A film with its surfaces parallel to the (100) planes of Hf-Ti-Al compound HfTi$_2$Al$_2$ (thickness t ≈ 7 Å (ordered-cell indices)) was studied in HSE12s, where its work function equals 3.95 eV.
Within MS-PBEl, the (10-10) facet of Pt-Sn compound Pt$_3$Sn [P6$_3$/mmc] (d$_{slab}$ = 9.8 Å) is found to have a work function of 4.59 eV.
A sheet of VPtSe3Te [Pm] (1 layer) was studied in rVV10 (remark: doubtful), where its work function equals 5.14 eV.
The (110) facet of Co-Pt compound CoPt$_2$ [I4/mmm] (d$_{slab}$ = 7.6 Å) was studied in DFT-PBEsol, where its work function equals 5.37 eV.
Within DFT (r2SCAN), the (100) surface of Ti3Sn2N5 [C2/m] (15.0 Å film) is found to have a work function of 3.85 eV.
The (11-20) facet of Ru-Co-Ni compound Ru$_2$Co$_3$Ni [P3m1] (d$_{slab}$ = 5.2 Å) was studied in hybrid DFT (HSE06) (remark: doubtful), where its work function equals 4.34 eV.
Within DFT (r2SCAN), the (11-20) facet of La$_2$CoSi (lanthanum cobalt silicide) [R3m] (d$_{slab}$ = 4.0 Å) is found to have a work function of 3.05 eV.
Within AM05, the (001) facet of VNbO$_4$ (vanadium niobium oxide) [C2/m] (d$_{slab}$ = 12.5 Å) is found to have a work function of 3.78 eV.